Relaxed structures from a DFT study of Sn on Al's site at the threading screw (c-type) dislocation in AlN (P63mc)

They can include metastable forms and reference structures, such as a clean host or a free molecule. Learned potentials proposed many of the starting structures, and made any amorphous part.

The defect in the dipole's cell (Al335N336Sn, charge -1), relaxed in r2SCAN:
672
Lattice="17.0646 -18.8737 2.4891 20.2065 18.8737 -2.4891 0 0 9.9566" pbc="T T T"
N 26.644 11.681 -1.411
N 17.375 11.674 -1.315
N 15.85 14.326 -1.293
N 20.459 11.692 -1.192
N 23.554 11.691 -1.226
N 18.911 14.406 -1.073
Al 14.23 9.893 -1.021
N 22.009 14.402 -1.028
Al 26.67 9.877 -0.872
Al 15.802 7.226 -0.823
Al 25.119 7.183 -0.756
Al 17.351 9.887 -0.757
Al 15.791 12.548 -0.803
N 20.46 17.106 -0.759
Al 23.561 9.884 -0.687
Al 25.118 12.575 -0.665
Al 17.35 4.506 -0.56
Al 18.903 7.191 -0.648
Al 22.012 7.186 -0.626
Al 20.454 9.887 -0.647
Al 18.896 12.587 -0.605
Al 22.007 12.582 -0.559
Al 20.458 4.495 -0.477
Al 23.578 4.483 -0.542
Al 17.333 15.266 -0.467
Al 20.45 15.275 -0.359
N 34.39 1.836 -0.206
N 4.916 4.505 -0.096
Al 1.806 0.885 0.116
Al 4.901 0.882 0.107
N 31.196 1.85 0.11
N 7.981 4.612 0.103
Al 26.545 -0.953 0.222
Al 14.115 -0.918 0.197
Al 35.964 0.887 0.176
N 9.337 2.074 0.181
N 32.85 4.532 0.233
Al 7.943 0.927 0.261
Al 32.8 0.896 0.325
N 9.597 7.202 0.403
Al 15.765 -3.576 0.492
Al 25.067 -3.608 0.491
Al 6.455 3.595 0.491
N 11.151 9.886 0.541
N 11.066 -4.499 0.606
N 11.16 4.504 0.591
N 29.753 -4.539 0.658
Al 29.666 -1.527 0.68
Al 11.067 1.503 0.677
N 29.714 4.512 0.673
Al 12.664 -3.524 0.827
Al 7.979 6.348 0.812
N 12.71 7.206 0.761
Al 26.588 -6.364 0.875
Al 28.051 -3.815 0.896
Al 31.325 3.56 0.925
Al 9.45 3.773 0.889
N 28.187 7.194 0.874
N 14.258 9.905 0.882
N 12.875 1.965 1.039
N 26.633 9.877 1.028
N 7.979 -4.487 1.065
N 31.462 -1.941 1.057
N 26.612 4.494 1.09
N 14.283 4.557 1.096
N 15.818 7.215 1.078
N 25.082 7.188 1.141
N 17.361 9.907 1.141
N 15.8 12.619 1.09
Al 11.13 -6.284 1.184
N 9.564 -1.738 1.234
N 28.162 1.765 1.166
Al 11.12 6.307 1.168
N 23.542 9.895 1.213
N 25.092 12.594 1.237
Al 9.572 -8.991 1.323
Al 29.729 -6.305 1.273
N 17.347 4.477 1.34
Al 29.78 6.284 1.282
N 18.902 7.186 1.252
N 21.996 7.184 1.275
Al 12.673 9.004 1.317
N 20.451 9.897 1.253
N 18.905 12.613 1.294
N 21.999 12.601 1.34
N 4.904 -4.478 1.36
N 20.444 4.473 1.425
N 23.542 4.473 1.361
N 17.345 15.323 1.422
Al 9.565 -3.619 1.521
N 6.433 -1.777 1.542
N 25.071 1.77 1.526
Al 28.201 3.618 1.529
Al 28.221 8.978 1.467
Al 14.217 11.704 1.478
N 20.45 15.303 1.539
Al 8.016 -6.302 1.559
Al 31.316 -3.656 1.595
N 15.769 1.751 1.576
Al 12.706 3.685 1.559
Al 14.238 6.349 1.575
Al 26.661 6.293 1.624
Al 15.785 9.015 1.625
N 3.356 -1.772 1.69
N 34.408 -1.758 1.704
N 18.879 1.77 1.659
N 21.985 1.769 1.656
Al 25.105 8.979 1.717
Al 26.652 11.648 1.672
Al 17.335 6.301 1.811
Al 23.556 6.288 1.848
Al 18.891 8.994 1.803
Al 22 8.988 1.836
Al 17.33 11.706 1.759
Al 15.718 14.443 1.753
Al 6.469 -3.612 1.929
Al 15.774 3.61 1.912
Al 25.112 3.599 1.929
Al 20.446 6.293 1.906
Al 20.441 11.69 1.884
Al 23.553 11.681 1.851
N 17.295 -0.928 1.984
N 20.408 -0.924 1.964
N 23.491 -0.936 1.977
N 1.802 0.924 2.016
N 4.905 0.929 2.013
Al 29.455 0.862 2.02
Al 18.871 14.393 2.008
Al 21.998 14.378 2.049
Al 3.357 -3.603 2.095
N 14.091 -0.974 2.117
N 26.482 -0.946 2.075
N 7.95 0.941 2.127
N 35.954 0.93 2.07
Al 18.886 3.602 2.066
Al 21.999 3.597 2.071
Al 7.882 -0.886 2.237
Al 10.667 -0.71 2.212
Al 14.138 0.95 2.186
Al 26.561 0.882 2.187
N 32.758 0.966 2.235
N 18.873 -14.373 2.35
N 18.863 -3.61 2.251
N 21.971 -3.618 2.26
Al 32.759 -0.976 2.336
Al 17.317 0.913 2.329
Al 23.535 0.904 2.321
Al 20.445 17.072 2.309
N 15.756 -14.362 2.45
N 20.422 -6.298 2.433
N 15.748 -3.615 2.388
N 25.074 -3.635 2.397
Al 1.801 -0.91 2.404
Al 4.895 -0.913 2.354
N 29.423 -0.891 2.37
Al 35.953 -0.912 2.425
Al 20.432 0.91 2.351
N 10.979 1.005 2.441
N 6.474 3.62 2.397
N 17.319 -11.682 2.527
N 20.426 -11.68 2.493
N 18.872 -8.988 2.523
N 17.315 -6.296 2.491
N 23.532 -6.314 2.523
N 23.52 -11.653 2.609
N 15.768 -8.995 2.639
N 21.976 -8.984 2.552
N 14.208 -11.664 2.706
N 25.092 -9.007 2.73
N 14.206 -6.335 2.694
N 12.635 -3.678 2.732
N 28.144 -3.722 2.739
Al 15.738 -1.765 2.725
Al 18.861 -1.78 2.654
Al 21.957 -1.785 2.659
Al 3.353 1.78 2.695
N 9.554 3.698 2.749
N 8.024 6.325 2.712
N 26.63 -6.344 2.774
Al 25.006 -1.795 2.763
Al 6.436 1.784 2.788
Al 34.392 1.76 2.833
N 31.314 3.717 2.819
Al 17.321 -15.293 2.901
Al 20.423 -15.296 2.872
N 12.643 -8.986 2.893
Al 20.419 -4.48 2.903
Al 27.977 -1.865 2.922
Al 18.876 -12.597 3.046
N 11.081 -11.671 3.003
Al 17.323 -4.477 2.964
Al 23.515 -4.493 2.978
Al 4.907 4.483 2.979
Al 14.219 -15.287 3.076
Al 21.969 -12.589 3.088
Al 20.423 -9.889 3.111
Al 18.877 -7.184 3.07
Al 21.968 -7.182 3.092
N 11.083 -6.3 3.085
Al 9.495 1.853 3.055
N 11.16 6.281 3.069
Al 15.777 -12.591 3.152
Al 17.333 -9.896 3.152
Al 23.509 -9.876 3.224
N 9.534 -8.987 3.221
Al 15.789 -7.201 3.197
N 29.765 -6.283 3.174
Al 14.24 -4.535 3.178
Al 7.977 4.523 3.234
N 29.738 6.303 3.182
N 12.711 8.977 3.217
Al 14.232 -9.884 3.335
Al 25.059 -7.207 3.269
Al 26.587 -4.534 3.258
Al 12.724 -1.956 3.318
Al 32.907 4.549 3.282
Al 12.677 -12.574 3.395
N 9.423 -3.724 3.39
Al 31.418 1.985 3.393
N 28.074 3.725 3.409
N 28.192 8.989 3.367
N 14.265 11.687 3.375
Al 26.631 -9.878 3.473
Al 12.678 -7.199 3.483
N 7.956 -6.33 3.459
N 31.267 -3.521 3.477
N 12.674 3.529 3.457
N 14.252 6.277 3.47
N 26.609 6.326 3.527
Al 9.566 7.195 3.474
N 15.808 8.984 3.523
Al 11.123 -9.894 3.63
Al 28.179 -7.187 3.578
N 25.082 8.992 3.618
Al 11.125 9.895 3.62
N 26.636 11.669 3.573
N 15.853 14.397 3.644
Al 11.1 -4.513 3.673
Al 29.701 -4.473 3.736
N 29.658 1.432 3.7
Al 11.077 4.502 3.689
Al 29.754 4.497 3.739
N 17.349 6.272 3.71
N 18.906 8.978 3.703
N 21.998 8.983 3.737
N 17.371 11.685 3.654
Al 9.566 -7.21 3.843
N 6.429 -3.577 3.839
N 10.961 -1.37 3.805
N 15.788 3.566 3.803
N 25.073 3.571 3.839
N 20.445 6.273 3.806
N 23.536 6.275 3.751
Al 12.665 7.198 3.85
N 20.457 11.693 3.786
N 23.55 11.697 3.752
Al 28.217 7.195 3.944
N 18.918 14.404 3.911
N 22.017 14.402 3.95
N 3.341 -3.574 3.994
N 26.565 0.857 4.043
N 18.887 3.574 3.965
N 21.983 3.57 3.971
Al 14.226 9.899 3.96
N 7.904 -0.868 4.083
N 14.13 0.869 4.1
Al 26.662 9.872 4.11
Al 15.795 12.59 4.141
Al 7.967 -4.597 4.182
Al 9.287 -2.056 4.214
N 17.31 0.879 4.222
N 23.521 0.871 4.222
Al 27.98 2.024 4.182
Al 14.202 4.494 4.15
Al 26.617 4.574 4.211
Al 15.778 7.199 4.154
Al 25.094 7.21 4.225
Al 17.341 9.89 4.214
N 20.508 17.108 4.21
N 1.801 -0.878 4.301
N 4.885 -0.878 4.253
N 35.966 -0.868 4.311
N 32.814 -0.804 4.266
N 20.426 0.88 4.25
Al 12.468 1.772 4.259
Al 18.888 7.19 4.327
Al 20.447 9.888 4.33
Al 23.553 9.893 4.292
Al 25.118 12.579 4.313
Al 4.9 -4.506 4.439
Sn 30.515 -1.299 4.409
Al 17.318 4.498 4.415
Al 23.547 4.494 4.44
Al 21.998 7.191 4.353
Al 18.895 12.586 4.373
Al 22.006 12.585 4.419
Al 20.438 4.496 4.501
Al 17.356 15.294 4.499
N 15.804 -1.821 4.62
N 18.887 -1.81 4.553
N 21.992 -1.814 4.56
N 3.383 1.809 4.595
Al 15.712 1.807 4.596
Al 25.089 1.793 4.646
Al 20.463 15.278 4.613
Al 6.433 -1.811 4.68
N 25.108 -1.823 4.663
Al 34.348 -1.781 4.728
N 6.519 1.807 4.688
Al 18.867 1.808 4.729
Al 21.987 1.804 4.736
N 34.454 1.837 4.73
N 17.317 -15.261 4.8
N 20.429 -15.264 4.772
N 20.434 -4.501 4.803
N 28.21 -1.947 4.791
Al 3.349 -1.809 4.774
N 18.878 -12.579 4.946
N 17.328 -4.505 4.863
N 23.55 -4.512 4.88
N 9.7 1.854 4.913
N 4.94 4.496 4.881
N 14.202 -15.255 4.971
N 21.985 -12.574 4.989
N 20.432 -9.886 5.012
N 18.879 -7.195 4.97
N 21.987 -7.193 4.993
Al 20.44 -0.883 5.043
N 15.765 -12.571 5.052
N 17.328 -9.894 5.052
N 23.537 -9.881 5.122
N 15.787 -7.223 5.096
N 14.265 -4.612 5.073
Al 17.347 -0.879 5.056
Al 23.546 -0.884 5.071
Al 26.723 -0.939 5.142
Al 1.822 0.884 5.093
Al 4.936 0.879 5.095
Al 35.995 0.885 5.146
N 8.057 4.511 5.124
Al 17.31 -17.094 5.21
N 14.213 -9.87 5.233
N 25.098 -7.215 5.166
N 26.665 -4.544 5.151
N 12.914 -2.072 5.15
Al 14.307 -0.923 5.224
Al 8.129 0.921 5.19
N 31.546 2.052 5.235
N 32.906 4.61 5.18
N 12.661 -12.524 5.287
Al 18.887 -3.577 5.33
Al 21.988 -3.582 5.336
Al 32.953 0.905 5.34
Al 18.875 -14.396 5.427
N 26.667 -9.89 5.371
N 12.649 -7.202 5.385
N 9.608 7.188 5.371
Al 15.775 -14.395 5.527
N 11.092 -9.884 5.53
N 28.235 -7.199 5.476
Al 20.432 -6.278 5.512
Al 15.791 -3.592 5.454
Al 25.091 -3.591 5.484
Al 6.479 3.578 5.485
N 11.151 9.87 5.518
Al 17.334 -11.696 5.605
Al 20.426 -11.689 5.571
Al 18.882 -8.985 5.6
Al 21.974 -8.979 5.633
Al 17.339 -6.284 5.566
Al 23.532 -6.285 5.606
N 11.089 -4.502 5.571
N 11.18 4.5 5.582
N 29.737 4.505 5.644
Al 23.512 -11.673 5.697
Al 15.797 -8.999 5.719
N 9.538 -7.199 5.744
N 29.826 -4.462 5.654
Al 11.186 -1.495 5.654
Al 29.849 1.344 5.67
N 12.706 7.189 5.746
Al 14.241 -11.668 5.781
Al 25.077 -8.993 5.81
Al 14.267 -6.346 5.788
Al 26.631 -6.306 5.848
Al 28.179 -3.551 5.831
Al 9.582 3.529 5.809
Al 8.018 6.291 5.782
N 28.188 7.205 5.845
Al 12.799 -3.769 5.861
N 14.261 9.881 5.859
Al 12.679 -8.994 5.971
N 9.379 -1.96 6.025
N 28.045 1.903 6.003
Al 31.43 3.738 5.959
N 14.271 4.488 6.033
N 26.644 9.898 6.01
N 15.854 12.533 6.041
Al 11.125 -11.681 6.087
Al 11.129 -6.302 6.15
N 7.969 -4.552 6.086
N 26.624 4.528 6.115
N 15.813 7.19 6.05
N 25.084 7.202 6.126
N 17.373 9.873 6.114
Al 29.741 -6.255 6.248
N 12.689 1.742 6.198
Al 11.116 6.285 6.158
Al 29.779 6.295 6.246
N 18.907 7.176 6.229
N 20.457 9.891 6.232
N 23.547 9.901 6.192
N 25.105 12.605 6.213
Al 9.573 -8.995 6.299
N 4.905 -4.472 6.338
N 17.348 4.478 6.318
N 23.549 4.467 6.34
N 22 7.181 6.254
Al 12.675 8.989 6.295
N 18.918 12.598 6.276
N 22.009 12.602 6.319
N 20.451 4.47 6.403
Al 28.228 8.989 6.445
Al 14.236 11.677 6.441
N 17.372 15.31 6.408
Al 9.545 -3.679 6.545
N 25.119 1.734 6.546
N 15.818 1.778 6.5
Al 12.685 3.623 6.489
Al 14.233 6.304 6.529
N 20.472 15.303 6.513
Al 8.011 -6.343 6.561
N 6.487 -1.748 6.575
N 34.551 -1.746 6.626
N 18.898 1.771 6.631
N 22.005 1.763 6.639
Al 28.212 3.63 6.558
Al 26.665 6.319 6.621
Al 15.788 8.993 6.596
Al 26.676 11.682 6.65
Al 31.38 -3.581 6.657
N 3.384 -1.768 6.675
Al 25.112 8.994 6.699
Al 17.36 11.655 6.739
Al 17.339 6.298 6.789
Al 23.562 6.286 6.828
Al 18.902 8.98 6.782
Al 22.007 8.986 6.814
Al 23.566 11.687 6.829
Al 15.839 14.274 6.771
Al 6.477 -3.606 6.908
N 31.65 -1.76 6.856
N 20.445 -0.925 6.943
Al 15.782 3.613 6.889
Al 25.125 3.587 6.906
Al 20.452 6.288 6.885
Al 20.456 11.684 6.863
N 17.344 -0.927 6.962
N 23.562 -0.938 6.964
N 1.832 0.928 6.995
N 4.95 0.931 6.991
Al 18.894 3.602 7.041
Al 18.904 14.381 6.982
Al 22.018 14.378 7.026
N 17.335 -17.058 7.109
Al 3.366 -3.6 7.076
N 26.773 -1.011 7.062
N 14.302 -0.936 7.089
Al 26.742 0.903 7.144
N 36.003 0.943 7.055
N 8.156 0.976 7.111
Al 22.008 3.594 7.052
N 18.882 -3.611 7.231
N 21.991 -3.619 7.235
Al 8.117 -0.947 7.18
Al 11.572 0.729 7.177
Al 14.364 0.891 7.198
N 32.946 0.987 7.223
N 18.886 -14.375 7.327
Al 4.94 -0.91 7.336
Al 30.368 -0.585 7.297
Al 17.356 0.914 7.303
Al 20.453 0.909 7.33
Al 23.57 0.901 7.309
Al 20.488 17.066 7.3
N 15.774 -14.358 7.426
N 20.432 -6.3 7.412
N 15.772 -3.617 7.36
N 25.105 -3.636 7.377
N 11.279 -0.988 7.409
Al 1.838 -0.907 7.383
Al 36.046 -0.901 7.402
Al 33.137 -0.836 7.406
N 6.495 3.616 7.381
N 17.328 -11.68 7.505
N 20.437 -11.685 7.472
N 18.879 -8.99 7.501
N 21.986 -8.992 7.532
N 17.325 -6.299 7.467
N 23.543 -6.31 7.504
N 23.545 -11.683 7.592
N 15.776 -8.987 7.619
Al 18.894 -1.78 7.636
Al 21.998 -1.787 7.634
N 29.873 1.119 7.587
N 14.227 -11.64 7.68
N 25.099 -9.013 7.706
N 26.65 -6.352 7.735
N 14.223 -6.321 7.688
N 12.694 -3.692 7.72
N 28.22 -3.687 7.741
Al 15.812 -1.782 7.746
Al 25.129 -1.784 7.696
Al 3.383 1.783 7.67
Al 6.508 1.767 7.723
N 9.61 3.68 7.715
N 8.035 6.332 7.674
Al 20.437 -15.298 7.849
N 31.353 3.721 7.832
Al 17.333 -15.293 7.877
N 12.647 -8.977 7.871
Al 17.339 -4.482 7.938
Al 20.435 -4.48 7.881
Al 34.468 1.815 7.852
Al 14.236 -15.277 8.035
Al 18.884 -12.597 8.024
N 11.091 -11.66 7.989
Al 18.884 -7.185 8.048
Al 23.534 -4.486 7.961
Al 12.755 -1.845 8.021
Al 4.919 4.476 7.961
Al 15.786 -12.584 8.127
Al 21.98 -12.599 8.069
Al 17.338 -9.893 8.132
Al 20.43 -9.892 8.09
Al 21.977 -7.185 8.07
N 11.088 -6.274 8.051
N 29.767 -6.329 8.145
N 11.163 6.299 8.06
N 29.741 6.292 8.147
Al 23.522 -9.893 8.199
N 9.538 -8.969 8.2
Al 15.8 -7.195 8.184
Al 25.071 -7.21 8.238
Al 14.27 -4.518 8.205
Al 26.619 -4.541 8.19
Al 31.399 1.893 8.181
Al 8.005 4.535 8.163
N 12.711 8.983 8.195
Al 14.24 -9.868 8.315
Al 28.175 -1.949 8.305
Al 9.52 1.958 8.304
Al 32.932 4.541 8.299
N 28.195 8.982 8.345
N 14.265 11.673 8.346
Al 12.708 -12.531 8.379
Al 26.631 -9.895 8.448
N 9.576 -3.521 8.443
N 12.825 3.727 8.359
N 14.292 6.331 8.43
Al 12.682 -7.188 8.456
N 7.997 -6.271 8.456
N 31.414 -3.815 8.521
N 28.219 3.534 8.457
N 26.648 6.274 8.516
Al 9.566 7.194 8.457
N 15.821 8.996 8.498
Al 11.125 -9.88 8.61
Al 28.179 -7.208 8.555
Al 11.147 4.513 8.648
N 25.096 8.979 8.596
Al 11.118 9.88 8.599
Al 11.173 -4.495 8.669
Al 29.752 -4.549 8.727
Al 29.808 4.502 8.736
N 17.363 6.28 8.692
N 23.551 6.265 8.727
N 18.915 8.976 8.684
N 22.004 8.979 8.715
Al 9.584 -7.19 8.834
N 6.461 -3.562 8.799
N 29.855 -1.289 8.832
N 11.285 1.377 8.78
N 15.821 3.579 8.799
N 25.104 3.551 8.799
N 20.457 6.271 8.785
Al 12.681 7.209 8.816
N 18.909 3.574 8.941
Al 28.231 7.186 8.932
N 3.363 -3.573 8.975
N 14.344 0.872 9.045
N 22.005 3.569 8.95
Al 8.049 -4.488 9.139
Al 31.583 -2.02 9.112
N 8.124 -0.865 9.095
N 26.743 0.832 9.053
Al 14.283 4.598 9.149
N 4.944 -0.876 9.229
N 33.027 -0.799 9.248
N 17.367 0.88 9.203
N 20.455 0.879 9.229
N 23.57 0.869 9.202
Al 28.444 1.733 9.157
Al 12.961 2.059 9.183
Al 26.692 4.477 9.161
Al 9.786 -1.768 9.256
N 1.833 -0.878 9.282
N 36.023 -0.872 9.304
Al 4.932 -4.494 9.414
N 18.858 -1.808 9.536
N 21.964 -1.818 9.531
Al 6.542 -1.804 9.595
N 15.724 -1.806 9.647
N 25.041 -1.846 9.587
N 3.358 1.811 9.569
N 6.444 1.824 9.619
Al 15.818 1.813 9.636
Al 25.184 1.785 9.578
N 20.442 -15.262 9.749
Al 3.39 -1.808 9.746
Al 18.906 1.81 9.715
Al 22.021 1.802 9.711
N 17.333 -15.253 9.778
N 17.301 -4.496 9.841
N 20.418 -4.501 9.781
Al 34.462 -1.796 9.773
N 14.228 -15.228 9.94
N 18.88 -12.574 9.924
N 18.868 -7.19 9.949
N 23.524 -4.519 9.86
N 12.542 -1.853 9.879
N 15.771 -12.558 10.027
N 21.988 -12.58 9.969
N 17.322 -9.882 10.031
N 20.428 -9.886 9.99
N 21.975 -7.196 9.969
Al 17.309 -0.877 10.046
Al 20.421 -0.884 10.02
Al 23.513 -0.892 10.03
N 23.529 -9.891 10.096
N 15.761 -7.192 10.081
N 25.071 -7.247 10.137
N 26.575 -4.649 10.08
N 14.185 -4.511 10.096
N 27.924 -2.126 10.146
Al 17.344 -17.083 10.192
N 14.209 -9.864 10.214
N 12.67 -12.53 10.278
Al 18.87 -3.576 10.308
Al 21.971 -3.583 10.315
Al 18.887 -14.391 10.406
N 26.66 -9.897 10.35
N 12.634 -7.192 10.354
Al 15.792 -14.377 10.504
Al 20.428 -11.689 10.549
N 11.091 -9.88 10.508
N 28.211 -7.223 10.46
Al 17.327 -6.275 10.549
Al 20.422 -6.277 10.489
Al 17.336 -11.686 10.583
Al 18.879 -8.981 10.579
Al 21.97 -8.981 10.608
Al 23.519 -6.293 10.578
Al 23.515 -11.679 10.666
Al 15.787 -8.98 10.699
N 9.541 -7.191 10.73
Al 14.246 -11.662 10.765
Al 25.064 -9.011 10.787
Al 14.226 -6.291 10.759
Al 12.676 -8.982 10.949
Al 11.126 -11.68 11.06
N 17.313 -17.057 12.092
